Computed values

gaseous GaBr3(thf), name: tribromo(tetrahydrofuran)gallium / binary-encounter-Bethe (BEB) theory on Hartree-Fock orbitals with an ωB97M-V threshold (remark: not checked against measurements) / Maxwellian electron-impact ionization rate coefficient at Te = 2 eV: 5.9e-16 m³/s / Maxwellian electron-impact ionization rate coefficient at Te = 3 eV: 5.1e-15 m³/s / Maxwellian electron-impact ionization rate coefficient at Te = 5 eV: 3.4e-14 m³/s / Maxwellian electron-impact ionization rate coefficient at Te = 10 eV: 1.7e-13 m³/s
gaseous Te(vinyl), name: vinyltellurium / binary-encounter-Bethe (BEB) theory on Hartree-Fock orbitals with an ωB97M-V threshold (remark: not checked against measurements) / Maxwellian electron-impact ionization rate coefficient at Te = 2 eV: 7.6e-16 m³/s / Maxwellian electron-impact ionization rate coefficient at Te = 3 eV: 4.5e-15 m³/s / Maxwellian electron-impact ionization rate coefficient at Te = 5 eV: 2.2e-14 m³/s / Maxwellian electron-impact ionization rate coefficient at Te = 10 eV: 9e-14 m³/s
gaseous ReOCl3, name: trichlorooxorhenium / binary-encounter-Bethe (BEB) theory on Hartree-Fock orbitals with an ωB97M-V threshold (remark: not checked against measurements; Hartree-Fock's electronic state may differ from DFT's) / Maxwellian electron-impact ionization rate coefficient at Te = 2 eV: 2.4e-16 m³/s / Maxwellian electron-impact ionization rate coefficient at Te = 3 eV: 2.1e-15 m³/s / Maxwellian electron-impact ionization rate coefficient at Te = 5 eV: 1.5e-14 m³/s / Maxwellian electron-impact ionization rate coefficient at Te = 10 eV: 8.7e-14 m³/s
gaseous RhO(OH)2, name: dihydroxooxorhodium / binary-encounter-Bethe (BEB) theory on Hartree-Fock orbitals with an ωB97M-V threshold (remark: not checked against measurements; Hartree-Fock's electronic state may differ from DFT's) / Maxwellian electron-impact ionization rate coefficient at Te = 2 eV: 9.8e-17 m³/s / Maxwellian electron-impact ionization rate coefficient at Te = 3 eV: 9.7e-16 m³/s / Maxwellian electron-impact ionization rate coefficient at Te = 5 eV: 7.7e-15 m³/s / Maxwellian electron-impact ionization rate coefficient at Te = 10 eV: 4.8e-14 m³/s
gaseous Ni(CO)2(SMe2), name: dicarbonyl(dimethyl sulfide)nickel / binary-encounter-Bethe (BEB) theory on Hartree-Fock orbitals with an ωB97M-V threshold (remark: not checked against measurements; its ionization threshold is unsure; Hartree-Fock's electronic state may differ from DFT's) / Maxwellian electron-impact ionization rate coefficient at Te = 2 eV: 4.3e-16 m³/s / Maxwellian electron-impact ionization rate coefficient at Te = 3 eV: 2.8e-15 m³/s / Maxwellian electron-impact ionization rate coefficient at Te = 5 eV: 1.7e-14 m³/s / Maxwellian electron-impact ionization rate coefficient at Te = 10 eV: 9.4e-14 m³/s
gaseous dmbd, name: 2,3-dimethyl-1,3-butadiene / binary-encounter-Bethe (BEB) theory on Hartree-Fock orbitals with an ωB97M-V threshold (remark: not checked against measurements) / Maxwellian electron-impact ionization rate coefficient at Te = 2 eV: 4.3e-16 m³/s / Maxwellian electron-impact ionization rate coefficient at Te = 3 eV: 3.1e-15 m³/s / Maxwellian electron-impact ionization rate coefficient at Te = 5 eV: 1.9e-14 m³/s / Maxwellian electron-impact ionization rate coefficient at Te = 10 eV: 9.8e-14 m³/s
gaseous C6H5Cl, name: chlorobenzene / binary-encounter-Bethe (BEB) theory on Hartree-Fock orbitals with an ωB97M-V threshold (remark: not checked against measurements) / Maxwellian electron-impact ionization rate coefficient at Te = 2 eV: 4.5e-16 m³/s / Maxwellian electron-impact ionization rate coefficient at Te = 3 eV: 3.3e-15 m³/s / Maxwellian electron-impact ionization rate coefficient at Te = 5 eV: 2e-14 m³/s / Maxwellian electron-impact ionization rate coefficient at Te = 10 eV: 1e-13 m³/s
gaseous RuOF, name: fluorooxoruthenium / binary-encounter-Bethe (BEB) theory on Hartree-Fock orbitals with an ωB97M-V threshold (remark: not checked against measurements; Hartree-Fock's electronic state may differ from DFT's; a ground state's spin is unsure) / Maxwellian electron-impact ionization rate coefficient at Te = 2 eV: 9.7e-17 m³/s / Maxwellian electron-impact ionization rate coefficient at Te = 3 eV: 8.8e-16 m³/s / Maxwellian electron-impact ionization rate coefficient at Te = 5 eV: 6.5e-15 m³/s / Maxwellian electron-impact ionization rate coefficient at Te = 10 eV: 3.8e-14 m³/s
gaseous PhPO3H2, name: phenylphosphonic acid / binary-encounter-Bethe (BEB) theory on Hartree-Fock orbitals with an ωB97M-V threshold (remark: not checked against measurements) / Maxwellian electron-impact ionization rate coefficient at Te = 2 eV: 3.9e-16 m³/s / Maxwellian electron-impact ionization rate coefficient at Te = 3 eV: 3.1e-15 m³/s / Maxwellian electron-impact ionization rate coefficient at Te = 5 eV: 2.1e-14 m³/s / Maxwellian electron-impact ionization rate coefficient at Te = 10 eV: 1.1e-13 m³/s
gaseous SiCl2I, name: dichloroiodosilyl radical / binary-encounter-Bethe (BEB) theory on Hartree-Fock orbitals with an ωB97M-V threshold (remark: not checked against measurements) / Maxwellian electron-impact ionization rate coefficient at Te = 2 eV: 4.8e-16 m³/s / Maxwellian electron-impact ionization rate coefficient at Te = 3 eV: 3.6e-15 m³/s / Maxwellian electron-impact ionization rate coefficient at Te = 5 eV: 2.2e-14 m³/s / Maxwellian electron-impact ionization rate coefficient at Te = 10 eV: 1.1e-13 m³/s
gaseous IrI(CO)2, name: dicarbonyliodoiridium / binary-encounter-Bethe (BEB) theory on Hartree-Fock orbitals with an ωB97M-V threshold (remark: not checked against measurements; Hartree-Fock's electronic state may differ from DFT's) / Maxwellian electron-impact ionization rate coefficient at Te = 2 eV: 5.4e-16 m³/s / Maxwellian electron-impact ionization rate coefficient at Te = 3 eV: 3.9e-15 m³/s / Maxwellian electron-impact ionization rate coefficient at Te = 5 eV: 2.3e-14 m³/s / Maxwellian electron-impact ionization rate coefficient at Te = 10 eV: 1.1e-13 m³/s
gaseous HCO, name: formyl radical / binary-encounter-Bethe (BEB) theory on Hartree-Fock orbitals with an ωB97M-V threshold (remark: not checked against measurements) / Maxwellian electron-impact ionization rate coefficient at Te = 2 eV: 6.9e-17 m³/s / Maxwellian electron-impact ionization rate coefficient at Te = 3 eV: 5.1e-16 m³/s / Maxwellian electron-impact ionization rate coefficient at Te = 5 eV: 3.3e-15 m³/s / Maxwellian electron-impact ionization rate coefficient at Te = 10 eV: 1.9e-14 m³/s
gaseous HfCl(NH3), name: amminechlorohafnium / binary-encounter-Bethe (BEB) theory on Hartree-Fock orbitals with an ωB97M-V threshold (remark: not checked against measurements; its ionization threshold is unsure; Hartree-Fock's electronic state may differ from DFT's) / Maxwellian electron-impact ionization rate coefficient at Te = 2 eV: 3e-15 m³/s / Maxwellian electron-impact ionization rate coefficient at Te = 3 eV: 1.2e-14 m³/s / Maxwellian electron-impact ionization rate coefficient at Te = 5 eV: 4.2e-14 m³/s / Maxwellian electron-impact ionization rate coefficient at Te = 10 eV: 1.4e-13 m³/s
gaseous YCl3(NCMe), name: (acetonitrile)trichloroyttrium / binary-encounter-Bethe (BEB) theory on Hartree-Fock orbitals with an ωB97M-V threshold (remark: not checked against measurements; Hartree-Fock's electronic state may differ from DFT's) / Maxwellian electron-impact ionization rate coefficient at Te = 2 eV: 3.9e-16 m³/s / Maxwellian electron-impact ionization rate coefficient at Te = 3 eV: 3.7e-15 m³/s / Maxwellian electron-impact ionization rate coefficient at Te = 5 eV: 2.6e-14 m³/s / Maxwellian electron-impact ionization rate coefficient at Te = 10 eV: 1.3e-13 m³/s
gaseous InMe2(OSiMe3), name: dimethyl(trimethylsiloxo)indium / binary-encounter-Bethe (BEB) theory on Hartree-Fock orbitals with an ωB97M-V threshold (remark: not checked against measurements) / Maxwellian electron-impact ionization rate coefficient at Te = 2 eV: 4.3e-16 m³/s / Maxwellian electron-impact ionization rate coefficient at Te = 3 eV: 3.8e-15 m³/s / Maxwellian electron-impact ionization rate coefficient at Te = 5 eV: 2.7e-14 m³/s / Maxwellian electron-impact ionization rate coefficient at Te = 10 eV: 1.5e-13 m³/s
gaseous GeH2(thf), name: dihydrido(tetrahydrofuran)germanium / binary-encounter-Bethe (BEB) theory on Hartree-Fock orbitals with an ωB97M-V threshold (remark: not checked against measurements) / Maxwellian electron-impact ionization rate coefficient at Te = 2 eV: 9.3e-16 m³/s / Maxwellian electron-impact ionization rate coefficient at Te = 3 eV: 5.3e-15 m³/s / Maxwellian electron-impact ionization rate coefficient at Te = 5 eV: 2.7e-14 m³/s / Maxwellian electron-impact ionization rate coefficient at Te = 10 eV: 1.2e-13 m³/s